Computed values

## Ti3Mg2 (R-3m, no. 166), -0.8% biaxial strain in the (0001) plane
MACE-MPA-0 (machine-learned potential) results
lowest optical phonon at the zone centre (negative if imaginary): 120.7 cm⁻¹

## La2PdZn2 (C2/m, no. 12)
DFT-HSE06 results
density of states within about 0.4 eV of the Fermi level: 0.543 states/eV per atom
highest zone-centre vibration of the computed cell: 243.1 cm⁻¹

## Sc2S (P-3m1, no. 164), +2.4% uniaxial strain along [1-100]
DFT-HSE06 results
remark: without LO-TO splitting
highest zone-center phonon: 335 cm⁻¹

## Ta2WSiC4 (P3m1), -0.8% biaxial strain in the (0001) plane
DFT-HSE06 results
density of states within about 0.2 eV of the Fermi level: 0.344 states/eV per atom
energy relative to the unstrained cell: 1.773 meV/atom
mean in-plane stress, positive in tension: -2.880 GPa

## IrCuZnAl (I-4m2, no. 119), on the lattice of IrCuZnGa
r²SCAN+SOC results
density of states within about 0.2 eV of the Fermi level: 0.296 states/eV per atom
mean Fermi velocity: 7.202 10⁵ m/s

## Sc4AsSe3 (Cmmm, no. 65)
DFT-r2SCAN results
formation energy: -1.81 eV per atom

## InGa6As5Sb2 (Imm2, no. 44), +2% biaxial strain in the (001) plane
DFT-r2SCAN results
lattice constant a: 4.226 Å
lattice constant b: 4.234 Å
lattice constant c: 40.29 Å
density: 5.303 g/cm³
mean distance to the nearest neighbour: 2.540 Å
shortest distance from As to its first shell of neighbours: 2.502 Å

## ilmenite-type magnesium titanate, +3% biaxial strain in the (11-20) plane
DFT-PBEsol results
energy relative to the unstrained cell: 16.36 meV/atom
mean in-plane stress, positive in tension: 8.198 GPa